Simulation summary

Task: estimate the N12 result for BiCaO3 [R3].
Answer: static permittivity 18

Task: estimate the r²SCAN result for CdAl2Se3Te [P1] (remark: doubtful).
Answer: hole mass (harmonic mean over directions) 1.197 m_e

Task: estimate the r²SCAN result for HgAt [F-43m] (remark: without LO-TO splitting).
Answer: top optical phonon 53 cm-1

Task: estimate the optB88-vdW result for SrAg2Al [R-3m] (remark: without LO-TO splitting).
Answer: top optical phonon 238 cm-1

Q: What does evGW0@PBEsol give for ordered AlAs0.2Sb0.8 [I-4]?
A: The theoretical band gap is 1.7 eV.

Q: What does r²SCAN give for ordered TiSi0.5Sn0.5 [I-4m2]?
A: The volume is 17 Å³/atom.

Q: What does HSE06 give for Zr3MoSTe7 [P3m1] (remark: doubtful: it includes the strain energy of another functional's geometry)?
A: The energy of formation is -0.9 eV/atom.

Task: estimate the PBEsol result for SnPtLuLi [F-43m].
Answer: energy of formation -0.9 eV/atom